Calculated properties

r2SCAN+rVV10 predicts that Bi$_{2}$Ge$_{2}$S$_{5}$ (P-3m1) has an E$_{f}$ of -0.3 eV/atom.
r2SCAN+rVV10 predicts that Pb$_{3}$Te$_{4}$ (R-3m) has an E$_{f}$ of -0.3 eV/atom.
r2SCAN+D4 predicts that La2SeCl2 (R-3m) has an E$_{f}$ of -2.4 eV/atom.
r²SCAN predicts that La$_{3}$TlO (Pm-3m) has an E$_{f}$ of -1.5 eV/atom.
r2SCAN+U gives melilite-type K$_{2}$CoV$_{2}$O$_{7}$ an E$_{f}$ of -2.3 eV/atom.
r2SCAN+rVV10 gives Sc2BiTe (R-3m) an E$_{f}$ of -1.1 eV/atom.
r²SCAN predicts that Ta$_{3}$O$_{7}$F (Cmmm) has an E$_{f}$ of -3.2 eV/atom.
r2SCAN+U gives Ba2CoO4 (P21/c) an E$_{f}$ of -2.3 eV/atom.
r²SCAN predicts that Y$_{8}$TiN$_{6}$ (R-3) has an E$_{f}$ of -1.4 eV/atom.
r²SCAN gives La$_{3}$RhSe$_{2}$ (I4/mmm) an E$_{f}$ of -1.7 eV/atom.
r2SCAN+U+rVV10 predicts that alpha-VTeO$_{4}$ has an E$_{f}$ of -1.8 eV/atom.
r2SCAN+rVV10 predicts that delafossite AgInO2 (R-3m) has an E$_{f}$ of -1.3 eV/atom.
r2SCAN+rVV10 predicts that ordered MgSn$_{0.5}$Si$_{0.5}$N$_{2}$ (I-42m) has an E$_{f}$ of -0.9 eV/atom.
r2SCAN+U predicts that In$_{3}$VO$_{6}$ (R-3) has an E$_{f}$ of -2.1 eV/atom.
HSE gives NaZn2InTe4 (I-4) an E$_{f}$ of -0.6 eV/atom.
r²SCAN gives Y$_{2}$MgSi$_{2}$ (P4/mbm) an E$_{f}$ of -0.8 eV/atom.